First-principles data

tantalum(III) nitride (TaN) (space group I4_1md) by PET-MAD-S 1.6 (machine-learned potential) → heat of formation -1.31 eV atom⁻¹; vs experimental value: TaN (phase not stated): formation enthalpy -58.2 kcal/mol (298 K)